1. tetragonal Mn$_3$Co$_3$Ga$_2$ (P$\bar{4}$m2, tetragonal): DFT-r2SCAN bulk modulus B 144 GPa
2. eta-Zr$_3$Zn$_3$O: r2SCAN+rVV10 ρ 7.40 g/cm^3, energy above the convex hull of competing phases 12 meV per atom, cohesive energy E$_c$ 4.79 eV/atom, DOS(E$_F$) 0.59 per eV per atom
3. hexagonal Ca$_3$(BO$_3$)P(11$\bar{2}$4) slab (P6$_3$/mmc, hexagonal): r2SCAN+rVV10 surface energy 1.13 J/m2
4. orthorhombic AgTaWO$_6$ (Ima2, orthorhombic): r2SCAN+rVV10 ρ 6.86 g/cm^3, energy above the convex hull of competing phases 63 meV per atom, cohesive energy E$_c$ 6.35 eV/atom
5. hexagonal Er$_2$Rh$_{12}$Ge$_7$ (P$\bar{6}$, hexagonal): DFT-r2SCAN heat of formation -0.75 eV/atom
6. alpha-gallia: r2SCAN with independent particles and HSE06's gap, where absorption reaches 1 per μm (remark: by direct transitions alone, 0.25 eV above the indirect gap) E(α = 1 μm⁻¹) 4.88 eV
7. rhombohedral Sc$_3$IrO$_6$ (R$\bar{3}$, rhombohedral): DFT-HSE06 computed smallest valence-to-conduction band separation at the same k-point 3.88 eV, ρ 6.03 g/cm^3, energy above the convex hull of competing phases 33 meV per atom
8. Mg4Mo2O9 (P-3c1): HSE06, of the electrons alone, at long wavelengths RI 2.125, double refraction 0.292
9. perovskite thulium orthochromite: Boltzmann equation in r2SCAN+U proportion of κ$_{lat}$ due to intermode phonon tunnelling at 300 K (Boltzmann transport, r²SCAN+U) 3.94 %, mean phonon Γ/ω at 300 K (r2SCAN+U BTE) 1.49 %
10. tetragonal MgGa$_2$SiN$_4$ (I$\bar{4}$2m, tetragonal): a fit to the RPA's screening (on r2SCAN's bands) range-separation parameter of the model dielectric function 1.42 Å⁻¹
11. BeHgSn2As4 (I-42m): r2SCAN+rVV10 bulk modulus B 65 GPa
12. orthorhombic BaZnOSe (Cmcm, orthorhombic): a fit to the RPA's screening (on r2SCAN's bands) range-separation parameter of the model dielectric function 1.29 Å⁻¹